Mg4Hg2Te5S [P1, triclinic] by PET-OMAD-S (machine-learned potential) → formation energy from the elements -0.63 eV atom⁻¹
zircon-type lutetium orthovanadate [I4_1/amd, tetragonal] by DFT-r2SCAN → C44 49.99 GPa, ω_max(Γ) of the simulation cell 923.1 cm-1, νH 0.333, speed of sound (longitudinal, polycrystalline) 6.033 km/s, polycrystalline shear wave velocity 3.016 km/s, θD^el 430.2 K
Ag2HgSiSeTe3 [Cm] by PET-OMat-S (machine-learned potential) → formation energy from the elements -0.15 eV atom⁻¹
KAuS2 [P4/mbm, tetragonal] by DFT-PBEsol → θD^el 182.4 K
PbBrI [R-3m, rhombohedral], +1% biaxial strain in the (0001) plane by rVV10 → ΔE vs. the undeformed cell 0.607 meV/atom, average in-plane stress (tensile positive) 0.246 GPa
HfTaNbAu [I4/mmm, tetragonal] by DFT-PBEsol → speed of sound (longitudinal, polycrystalline) 4.129 km/s, polycrystalline shear wave velocity 1.974 km/s, θD^el 251.7 K
BaZnOSe [P6_3mc, hexagonal] by MACE-MPA-0+D3(BJ) (machine-learned potential) (remark: without LO-TO splitting) → highest Γ-point phonon frequency 596 cm-1
MgZr3Zn2NiAl2 [Amm2] by DFT-r2SCAN (remark: doubtful) → e-ph coupling constant 0.364, electron mean free path at 300 K 4.480 nm